Simulation summary

At the r²SCAN+rVV10 level, BaIBr [Pnma] shows an average volume per atom of 37 Å³/atom.